Relaxed structures from a DFT study of a Ga vacancy near the interface of Al2O3 on Ga-terminated GaAs(001)

They can include metastable forms and reference structures, such as a clean host or a free molecule. Learned potentials proposed many of the starting structures, and made any amorphous part.

A periodic cell (Al112As96Ga111H4O190, charge -1), relaxed in HSE06:
513
Lattice="11.3358 11.3358 0 -11.3358 11.3358 0 -0.0466 0.1965 31.2178" pbc="T T T"
Ga -2.672 8.689 0.143
Ga 8.667 8.693 0.136
O 1.734 4.091 0.236
Ga -8.771 8.822 0.215
Ga 2.569 8.826 0.219
Ga 8.165 14.081 0.238
O 1.726 15.409 0.231
Ga -11.206 11.251 0.307
Ga 0.13 11.25 0.313
Ga -3.169 14.081 0.251
Ga -5.53 16.829 0.319
Ga 5.802 16.827 0.302
Ga -6.072 11.805 0.481
Ga 5.261 11.801 0.481
Ga 2.855 2.903 0.97
Ga 2.853 14.233 0.974
As -1.529 4.292 1.378
As -1.526 15.63 1.382
As 1.25 7.154 1.464
As -4.277 7.259 1.478
As 7.065 7.264 1.481
As 1.25 18.49 1.465
As -1.45 10.046 1.735
As 9.886 10.048 1.73
As -7.245 10.054 1.696
As 4.089 10.056 1.708
As -10.004 12.668 1.911
As 1.33 12.665 1.923
As -4.378 12.8 1.87
As 6.959 12.803 1.864
As 4.365 15.775 1.944
As 4.365 4.438 1.951
Ga -2.887 5.734 2.92
Ga -2.884 17.071 2.922
Ga -0.13 2.96 2.99
Ga 2.681 5.84 3.029
Ga -5.739 8.599 2.997
Ga 5.599 8.598 3.002
Ga -0.132 14.296 2.997
Ga 2.682 17.177 3.029
Ga -0.05 8.524 3.057
Ga -0.052 19.862 3.054
Ga -2.9 11.371 3.19
Ga 8.438 11.374 3.187
Ga -8.561 11.342 3.297
Ga 2.772 11.342 3.312
Ga -5.649 14.294 3.333
Ga 5.688 14.298 3.329
As 1.314 4.345 4.447
As 1.314 15.684 4.448
As -1.499 18.454 4.449
As -1.505 1.554 4.506
As -1.5 7.116 4.451
As -7.19 7.224 4.461
As 4.149 7.217 4.462
As -4.354 9.953 4.53
As 6.988 9.953 4.53
As -1.512 12.89 4.512
As -4.215 4.428 4.574
As 1.303 9.913 4.598
As -7.147 12.839 4.618
As 4.193 12.842 4.622
As -4.216 15.761 4.575
As 1.309 21.253 4.584
Ga 2.714 2.939 5.947
Ga -0.083 5.736 5.916
Ga -5.766 5.799 5.903
Ga 5.57 5.789 5.908
Ga -2.913 8.528 5.917
Ga 8.429 8.528 5.92
Ga -0.111 11.423 5.93
Ga 11.241 11.425 5.921
Ga 2.716 14.28 5.945
Ga -0.084 17.076 5.915
Ga -2.878 2.94 5.985
Ga 2.771 8.558 5.989
Ga -5.733 11.4 5.993
Ga 5.614 11.403 5.992
Ga -2.888 14.273 5.991
Ga 2.766 19.904 5.988
As 4.164 4.352 7.339
As -1.529 9.989 7.344
As 9.833 9.988 7.331
As 4.165 15.701 7.333
As 1.316 1.492 7.365
As -1.469 4.339 7.391
As 1.332 7.139 7.368
As -4.354 7.171 7.372
As 6.988 7.161 7.368
As -7.171 10 7.397
As 4.178 9.99 7.387
As -4.33 12.849 7.384
As 1.316 12.826 7.357
As 7.028 12.848 7.377
As -1.476 15.677 7.387
As 1.327 18.485 7.366
Ga -0.094 2.895 8.813
Ga -2.929 5.741 8.784
Ga 2.758 5.743 8.796
Ga -5.757 8.591 8.817
Ga -0.083 8.59 8.774
Ga 5.597 8.587 8.812
Ga -8.604 11.41 8.81
Ga -2.942 11.399 8.796
Ga 2.744 11.405 8.784
Ga 8.446 11.41 8.78
Ga -0.099 14.231 8.795
Ga -5.783 14.254 8.795
Ga 5.572 14.268 8.768
Ga -2.932 17.07 8.794
Ga 2.753 17.092 8.787
Ga -0.084 19.927 8.789
As 1.338 4.315 10.189
As -1.517 7.18 10.182
As 4.155 7.184 10.216
As -4.382 10.03 10.245
As 1.335 9.991 10.224
As 7.036 10.007 10.195
As -7.198 12.831 10.227
As -1.515 12.796 10.212
As 4.178 12.816 10.171
As 9.837 12.804 10.238
As -4.355 15.656 10.223
As 1.336 15.653 10.166
As 6.993 15.664 10.21
As -1.526 18.513 10.194
As 4.141 18.529 10.228
As 1.326 21.329 10.248
Ga 2.692 2.886 11.648
Ga -0.072 5.758 11.575
Ga 5.581 5.784 11.635
Ga -2.929 8.601 11.606
Ga 5.633 11.431 11.607
Ga -2.981 14.166 11.631
Ga 2.721 14.205 11.56
Ga 8.382 14.211 11.648
Ga -0.088 17.076 11.563
Ga 5.575 17.111 11.614
Ga 2.758 8.592 11.692
Ga 8.428 8.605 11.658
Ga -5.841 11.404 11.713
Ga -0.081 11.41 11.655
Ga 11.255 11.404 11.705
Ga 2.732 19.916 11.716
As -1.492 15.607 12.928
As 4.136 15.619 12.924
As -1.465 4.313 12.953
As 4.109 4.354 12.97
As -4.379 7.251 13.027
As 4.245 10.039 13.041
As 1.277 1.536 13.137
As 1.307 7.132 13.058
As 6.962 7.239 13.064
As -1.502 9.974 13.06
As 9.854 9.97 13.114
As -4.399 12.786 13.133
As 1.344 12.837 13.056
As 6.995 12.791 13.11
As 1.29 18.437 13.062
As -7.298 10.06 13.223
Ga -2.888 5.759 14.251
Ga -2.901 17.043 14.264
Ga -5.907 14.283 14.425
Ga -0.121 14.261 14.441
Ga 5.489 14.267 14.416
Ga 2.697 16.908 14.381
Ga 2.758 5.722 14.48
Ga -0.053 8.598 14.499
Ga -2.951 11.304 14.519
Ga 2.866 11.484 14.451
Ga -0.217 2.923 14.565
Ga -5.789 8.632 14.55
Ga 5.571 8.658 14.609
Ga 8.529 11.455 14.581
Ga -0.073 19.862 14.551
Ga -8.739 11.536 14.741
As -4.304 4.379 15.601
As -4.424 15.777 15.627
As 4.154 18.302 15.705
As -1.534 7.064 15.826
As 1.563 9.951 15.794
As -1.53 12.806 15.843
As -1.516 18.301 15.814
As 1.344 4.318 15.943
As 4.008 7.251 15.889
As 1.317 15.567 15.948
As 10.043 12.668 16.038
As -7.282 13.031 16.038
As 4.113 12.96 16.005
As -4.307 9.941 16.107
As 7.136 9.995 16.051
As 1.357 21.125 16.164
Ga 8.335 14.128 16.838
Ga -3.229 14.185 16.932
Ga 0.194 11.508 16.986
Ga -5.635 5.719 17.081
Ga 5.649 5.953 17.093
Ga -5.651 11.694 17.237
Ga 5.84 11.722 17.236
Ga 0.169 5.996 17.269
Ga 0.115 17.215 17.319
Ga 2.824 19.441 17.334
Ga -2.998 19.47 17.318
Ga -3.164 8.012 17.371
O 0.134 21.351 17.462
Ga 2.341 2.755 17.643
Ga 2.373 14.015 17.613
Ga 2.679 8.574 17.712
O 6.747 7.305 17.909
O 0.918 7.67 17.919
O -4.465 13.077 17.937
O 6.995 13.121 17.868
O 1.094 18.754 17.902
O -4.742 7.18 17.958
H 4.98 16.054 18.061
O 1.273 12.543 18.193
H -6.299 16.336 18.181
O -9.887 12.691 18.311
O -2.632 3.71 18.411
O -0.176 10.383 18.444
O -2.75 14.981 18.497
O -7.186 8.34 18.648
O 4.351 8.398 18.687
O -6.712 11.089 18.662
O 4.809 11.222 18.706
O -1.698 19.499 18.728
Al 0.145 20.062 18.699
Al -0.243 8.675 18.804
O -0.071 5.101 18.877
O -1.919 7.983 18.872
O -0.168 16.343 18.923
O 2.776 15.189 19.018
O 2.839 3.904 19.073
O 2.328 9.973 19.224
O -9.415 9.955 19.414
Al 7.554 13.809 19.448
Al 6.008 7.748 19.543
Al -10.161 11.545 19.545
Al -3.889 13.75 19.547
Al -1.319 3.914 19.638
Al -5.574 7.62 19.568
Al 1.119 11.272 19.56
Al -1.417 15.175 19.712
Al -7.703 9.634 19.775
Al 4.02 9.747 19.816
Al 1.37 4.795 20.032
Al -6.186 11.891 20.083
Al 5.246 12.117 20.114
Al -6.962 15.114 20.129
O -5.059 15.11 20.128
O 6.39 15.126 20.062
Al 4.372 15.365 20.07
Al 1.292 16.037 20.114
O 4.893 17.383 20.202
O -2.207 2.379 20.301
O 2.06 6.552 20.277
O -4.487 11.994 20.322
O 6.956 12.11 20.306
O -2.281 13.582 20.325
O 1.831 17.858 20.315
O -3.744 18.348 20.288
O 0.344 3.238 20.37
O 5.281 6.298 20.404
O -4.021 6.899 20.385
O 0.275 14.445 20.356
Al -2.214 19.133 20.449
O -5.261 9.245 20.493
O 6.125 9.356 20.474
O 10.853 11.302 20.452
O -0.065 19.861 20.521
Al -2.473 7.654 20.596
O 0.022 8.558 20.579
O -7.006 13.376 20.656
O 4.365 13.559 20.679
O -2.27 4.981 20.823
Al -4.103 5.196 20.798
O -0.428 11.252 20.79
Al -4.255 16.703 20.773
O -2.385 16.202 20.877
Al 3.666 6.684 21.039
O 1.865 12.207 21.005
Al 3.425 17.939 21.045
O -7.577 8.37 21.148
O -2.58 9.354 21.086
O 8.825 9.436 21.053
O -9.537 12.251 21.12
O 3.829 8.482 21.215
Al -4.001 10.452 21.219
Al 7.402 10.534 21.195
O -7.187 10.874 21.175
O 4.307 11.025 21.201
O 3.407 4.691 21.317
Al 9.776 12.486 21.253
O 3.111 15.969 21.289
Al 0.767 7.116 21.374
Al -1.606 12.428 21.355
Al 0.527 18.355 21.425
Al -0.831 21.2 21.471
O 0.344 5.389 21.581
Al -0.916 9.755 21.58
O 0.254 16.567 21.648
Al 0.931 2.32 21.701
Al 0.882 13.514 21.673
Al -7.958 12.422 21.838
Al 3.401 12.525 21.815
O -1.396 18.466 22.039
O -1.508 7.173 22.098
Al -6.336 9.244 22.175
Al 5.064 9.312 22.25
O -2.787 11.553 22.224
O 8.627 11.627 22.188
Al -1.309 5.33 22.35
Al -1.412 16.574 22.367
O -4.58 5.193 22.513
O -4.534 16.614 22.546
O -0.537 1.822 22.563
O -0.581 13.143 22.631
O 2.209 2.834 22.819
O -4.885 10.307 22.843
O 6.533 10.367 22.84
O 2.156 14.068 22.811
O 3.61 6.56 22.945
O 3.542 17.854 22.923
O 1.116 7.715 23.001
O -5.319 7.855 23.027
Al 2.995 15.796 23.039
O 1.043 19 23.01
Al 3.104 4.529 23.052
O 6.073 7.92 23.058
O -0.461 21.193 23.183
O -2.272 3.879 23.271
Al -5.943 6.168 23.328
O -0.573 9.67 23.318
O -4.648 13.464 23.267
O 6.711 13.457 23.262
O -2.321 15.175 23.329
Al 5.454 6.227 23.358
O -7.304 12.174 23.451
O 4.004 12.22 23.463
Al 7.274 15.14 23.497
Al -4.115 15.165 23.496
O -7.616 9.391 23.574
O 3.778 9.435 23.633
O 4.638 15.697 23.642
Al 7.714 11.705 23.723
O -6.61 15.715 23.679
Al -0.659 7.634 23.793
Al 2.711 7.942 23.786
Al -3.678 11.675 23.753
Al -0.684 18.903 23.804
Al 2.653 19.243 23.754
Al -1.457 2.469 23.94
O -0.638 5.838 23.991
Al -1.504 13.78 24
O -0.721 17.13 24.013
Al -4.232 8.866 24.07
Al 7.18 8.897 24.085
O 1.502 12.02 24.269
O -9.78 12.079 24.273
Al -5.98 12.98 24.279
Al 5.373 12.964 24.274
Al 0.42 22.073 24.422
O 8.316 10.209 24.537
Al 0.393 10.66 24.461
Al -8.224 10.889 24.452
Al 3.102 10.915 24.458
O 2.02 15.767 24.549
Al 1.594 2.624 24.605
O 2.1 4.477 24.559
O -3.099 10.174 24.553
Al 1.538 13.895 24.601
O -2.556 7.802 24.699
O -2.529 19.158 24.669
O -2.571 12.709 24.843
O 8.805 12.758 24.812
O -0.137 3.111 24.896
O -9.559 9.735 25.001
O 1.786 9.706 25.008
O -0.177 14.396 24.96
O -6.01 6.279 25.083
O 5.351 6.311 25.11
O 6.856 15.563 25.142
O -4.907 11.836 25.209
O 6.469 11.838 25.199
O -4.472 15.561 25.171
Al -0.437 4.821 25.365
Al 5.043 15.791 25.421
Al -0.452 16.119 25.38
O 2.327 18.532 25.446
O 2.358 7.207 25.465
O -0.293 8.178 25.546
Al -1.852 9.375 25.479
O -6.633 13.991 25.537
O 4.736 13.985 25.537
Al -6.27 15.811 25.458
O -0.291 19.537 25.509
Al -1.805 20.731 25.487
O -5.226 8.955 25.622
O 6.175 8.982 25.638
O -0.723 10.772 25.806
O -0.682 22.129 25.797
O -7.332 11.396 25.937
O 4.021 11.414 25.932
Al 2.278 5.488 26.01
Al 2.252 16.805 25.988
Al 1.352 8.476 26.209
Al 1.354 19.833 26.188
O -1.915 5.14 26.304
Al -5.464 7.332 26.342
O -1.915 16.471 26.332
O 2.049 2.33 26.376
Al 5.9 7.364 26.363
Al -5.678 10.527 26.367
Al 5.679 10.545 26.365
Al -3.537 12.489 26.413
Al 7.826 12.497 26.389
O 2.046 13.632 26.362
Al -2.358 7.106 26.483
Al -2.342 18.448 26.487
Al -7.621 13.065 26.6
Al 3.727 13.079 26.597
O 3.755 16.21 26.628
Al -3.699 4.579 26.7
O 3.778 4.896 26.658
O 0.649 5.24 26.713
Al -3.69 15.915 26.722
O 0.638 16.565 26.716
O -3.975 6.51 26.829
O -3.954 17.862 26.841
O -3.4 14.115 27.042
O 7.94 14.122 27.019
O -2.436 8.922 27.09
O -2.417 20.26 27.078
Al -0.799 11.072 27.536
Al 10.565 11.099 27.525
O -6.719 7.238 27.576
O 4.644 7.261 27.596
O -4.651 11.498 27.609
O 6.703 11.511 27.604
O 2.096 9.027 27.739
O 2.096 20.366 27.725
Al 0.88 2.312 27.763
O -6.494 9.841 27.846
O 4.846 9.857 27.836
O -2.256 12.012 27.797
O 9.1 12.03 27.772
Al 0.869 13.627 27.753
O -5.275 15.883 27.774
O 6.05 15.869 27.759
O -0.646 3.172 27.969
O -1.369 6.92 27.973
O -10.618 11.905 28.01
O 0.694 11.887 28.003
O -0.649 14.498 27.979
O -1.342 18.268 27.968
Al -0.908 5.181 28.06
Al -0.906 16.519 28.065
O -6.977 13.017 28.216
O 4.359 13.026 28.218
Al 4.506 16.875 28.241
Al 4.518 5.564 28.261
Al -2.306 2.659 28.403
Al -7.589 8.546 28.372
Al 3.755 8.563 28.379
Al -2.306 13.992 28.421
O -0.317 9.698 28.506
O -0.309 21.053 28.494
O -2.709 4.52 28.702
Al -1.664 8.544 28.748
O -2.704 15.858 28.72
Al -1.65 19.893 28.744
Al -6.487 11.322 28.759
Al 4.842 11.329 28.759
Al -9.898 10.361 28.9
Al 1.427 10.358 28.902
O 1.873 2.843 29.115
O 3.047 5.393 29.12
O 1.861 14.164 29.104
O 3.048 16.692 29.114
Al -3.629 11.457 29.205
Al 7.705 11.463 29.197
Al -4.384 4.862 29.251
O -8.3 11.291 29.278
O 3.028 11.295 29.267
Al -4.378 16.201 29.269
Al -8.194 13.051 29.524
Al 3.136 13.052 29.522
O 0.108 5.344 29.562
O 0.108 16.679 29.565
O -5.648 6.026 29.709
O 5.694 6.031 29.727
O -2.908 9.843 29.706
O 8.435 9.849 29.695
Al 1.725 4.582 29.782
Al 1.718 15.9 29.777
O -3.03 13.188 29.871
O 8.306 13.188 29.854
O -7.844 8.475 30.045
O 3.514 8.498 30.054
O -5.316 11.456 30.078
O 6.017 11.458 30.074
H -0.567 0.966 30.396
H -0.564 12.303 30.403
O -1.548 19.06 30.445
O -1.554 7.717 30.451
O 1.182 10.156 30.69
O 1.18 21.489 30.686
O -4.42 15.562 30.902
O 6.914 15.561 30.886
Ga -0.477 6.252 31.119
O -7.403 13.3 31.052
O 3.925 13.294 31.053
Ga -0.475 17.59 31.119
